Simulation summary

According to BEEF-vdW on rev-vdW-DF2 geometries, an ordered monolayer of the sulfonic acid C4H10O3S (R-SO3H → RSO3* + H*, R = butyl, H* on a surface anion) on bare monoclinic ZrO2(-111) (remark: this kind of calculation missed its lab check) has a grafting density that minimizes the energy per molecule (candidates 2.25 and 4.51) of 2.25 molecules/nm².
According to HISS, interstitial H in the GeO2/Ge(001) interface region (7.7 Å into the Ge from interface 2, bonded to 2 Ge at charge +1, bonded to 1 Ge at charge -1, Fermi level at the VBM of Ge, against H2 molecules) (remark: one site in one model; not checked against measurements) has a formation energy of the defect with charge q = +1 of 1.12 eV and a formation energy of the defect with charge q = 0 of 1.77 eV.
At the r2SCAN level, a Ba substitutional (BaC) in C (Fd-3m, #227) (charge +2, 2 unpaired electrons) shows a distance of the barium atom from its nominal lattice position of 0.02 Å.
At the harmonic transition-state theory on RPBE//rev-vdW-DF2 level, the reaction Si3H8* → SiH3SiH2* + SiH3* on Co/Si-terminated CoSi(100) precovered with 3.2 Me-amd per nm² (1.56 nm² cell, Me-amd: N,N'-dimethylacetamidinate) (remark: the layer has a lower arrangement that the search missed; the barrier may be far too high, as the path may not begin at the reactant's lowest pose; the barrier may be too low, as DFT didn't follow the whole path) shows a base-10 logarithm of the per-site reverse rate constant in s⁻¹ at 300 °C and unit coverages of -18.1 and a base-10 logarithm of the reaction probability per incident gas molecule at 300 °C, if not blocked by the layer of -46.1.
According to HSE06, a C–Cl defect pair (CSi–ClC) in 4H-CSi (in its lowest form at each charge) (remark: not checked against measurements) has a lowest principal value of the force dipole tensor at defect charge q = +3, Fermi level at the top of the valence band (positive when it dilates the crystal) of -11.0 eV, an intermediate principal component of the defect elastic dipole in charge state +3, Fermi energy at the valence-band maximum, positive for a defect that expands the host of 2.9 eV and a P1 in the +3 charge state for EF = Ev (elastic dipole principal values ordered P1 ≥ P2 ≥ P3, positive for dilatation of the crystal) of 15.5 eV.
At the binary-encounter-Bethe (BEB) theory on G0W0 levels//ωB97X-D3(BJ) level, gaseous SnCl4(NHMe2) (name: tetrachloro(dimethylamine)tin) (remark: not checked against measurements) shows a rate coefficient for ionization by electron impact (Maxwell–Boltzmann distribution, k_BT_e = 2 eV) of 4.7e-16 m³/s, a rate coefficient for ionization by electron impact (Maxwell–Boltzmann distribution, k_BT_e = 3 eV) of 4.6e-15 m³/s, a rate coefficient for ionization by electron impact (Maxwell–Boltzmann distribution, k_BT_e = 5 eV) of 3.3e-14 m³/s and a rate coefficient for ionization by electron impact (Maxwell–Boltzmann distribution, k_BT_e = 10 eV) of 1.8e-13 m³/s.
According to binary-encounter-Bethe (BEB) theory on G0W0 levels//ωB97X-D3(BJ), gaseous MoF5(NH2) (name: amidopentafluoromolybdenum) (remark: not checked against measurements) has a total cross section for ionization by electron impact at 100 eV of 12.6 Å², a total cross section for ionization by electron impact at 200 eV of 11.4 Å², a total cross section for ionization by electron impact at 500 eV of 7.51 Å² and a total cross section for ionization by electron impact at 1000 eV of 4.77 Å².
According to RPBE on r2SCAN geometries, a Rh substitutional on Ta (RhTa) in NTa (P-62m, #189) (the lowest of the inequivalent sites, rich limits set by the pure elements or spontaneous vacancies, ignoring other compounds) (remark: not checked against measurements; may not be converged with the cell's size) has a heat of solution of bulk rhodium at the Ta-rich limit of 3.11 eV and a heat of solution of bulk rhodium at the N-rich limit of 1.15 eV.
According to PBEsol, Al3Nb (I4/mmm, #139) (D022 structure, under a constant hydrostatic tension of 2 GPa, in tension along [100], other stresses relaxed, stress and strain counted from the hydrostatic state) has a true stress σ at a tensile strain of 13.8% of 20.8 GPa and a true stress σ at a tensile strain of 14.5% of 20.9 GPa.
According to ωB97M-V/C-PCM//B3LYP-D4, the Si–Si oxidation reaction between the HO2⁻ anion and the Si(SiH3)(OH)2–SiH3 molecular cluster model of silicon in water (1 further explicit water, etchant at 1 mol/L, multistep oxidation) (remark: this method missed its lab check; rough, as its top isn't a saddle; with so few waters the barrier may be far off) has an activation free energy at 25 °C (largest rise from the reactants or any earlier minimum) of 20.1 kJ mol⁻¹ and a log₁₀(k_TST/s⁻¹) per bond (25 °C, [etchant] = 1 M) of 9.3.
According to r2SCAN+rVV10//rev-vdW-DF2, *CH3NH2 → *CH2NH2 + *H on the Al/Ru-terminated RuAl(110) facet (remark: the same calculation in rev-vdW-DF2 missed its lab check; the slab's lower magnetic state isn't used) has an activation barrier relative to the adsorbed reactant of 0.67 eV and a TS energy vs. gas-phase reactant of -0.69 eV.
According to rev-vdW-DF2//r2SCAN+rVV10, the reaction Mg(C5H5)2(g) + H* → MgC5H5* + C5H6(g) (exchange with a surface group; the molecule's C atom bonds to the surface group's H atom, and the rest of the molecule stays on the surface) at a surface P atom on H-covered GaP(001)-2×2 (one H on each dimer, 1.18 nm² cell) (remark: not checked against measurements) has a reaction energy with both reactants and products at infinite separation of 0.10 eV, a pre-desorption reaction energy, from separated reactants to adsorbed products of -0.12 eV and an energy of desorption of the gaseous product of 0.22 eV.
According to DD-PBE0 on HSE06 geometries, a Hf substitutional on Al (HfAl) in theta-Al2O3 (charge 0, spin 1/2, on the Al site with 6 O at a mean 1.93 Å, about Cs symmetry, nucleus: Al with 6 O at 1.84 to 2.00 Å, 4.39 Å from the atom with the most spin) (remark: the isotropic part lacks core polarization) has an isotropic hyperfine parameter a for ²⁷Al of 29.0 MHz and an axial part b of the aluminum-27 hyperfine interaction (A∥ = A_iso + 2b) of 1.40 MHz.
At the LAK on r2SCAN geometries level, a Zn atom (bonded to 4 O; 3.77 Å from the defect) (the higher in coupling of 2 such) at an O vacancy with one H 3.8 Å away (charge -1; as H on metal; the missing O was bonded to 2 Ga and 1 Zn; the metals nearest to the vacant site are Zn at 1.7 Å, Ga at 1.8 Å, Zn at 2.1 Å, Zn at 2.4 Å and Zn at 2.8 Å) in amorphous Ga-Zn-O with Ga:Zn = 1:2 (remark: such values missed their lab check; a learned potential made the glass; metals trap two of the electrons, and in HSE06 such forms are almost never as stable as charge +1) shows a ⁶⁷Zn quadrupole coupling constant (C_Q) of 36.6 MHz.
According to rev-vdW-DF2//r2SCAN+rVV10, the reaction H(g) → H(surface) on NbN(100) slab, initially bare, with H surface coverage of 20.6 atoms per square nanometre (0.78 nm² cell) (remark: not checked against measurements; a rebuilt layer, which a real surface needn't reach) has an average ΔE of reaction over the coverage range from zero to the present coverage of -2.54 eV.
At the DD-r2SCAN level, a Li–Li defect pair (LiBe–LiBe) in wurtzite BeO (in its lowest form at each charge) (remark: not checked against measurements) shows a defect relaxation volume in charge state +1 at EF = E_VBM of 11.9 Å³, a relaxation volume of the defect with charge +1, electron chemical potential at the CBM of 20.1 Å³, a gradient of formation energy against tensile biaxial strain, (001) plane, charge +1, p-type limit (EF at VBM) of -176 meV/%, a lowest slope of formation energy vs. tensile strain among defect orientations, uniaxial stress along [100], charge +1, Fermi level at the valence band maximum of -132 meV/% and a max. dE_f/dε over orientations (uniaxial stress ∥ [100], tensile ε > 0, q = +1, EF = E_VBM) of 44 meV/%.